First-principles data

single CuInP₂S₆-type layer of CuInP₂S₆, εxx = εyy = -2%, non-polar configuration with a and b of the polar phase | r2SCAN (remark: not checked against measurements) | total energy minus that of the polar form 238.05 meV per 10-atom cell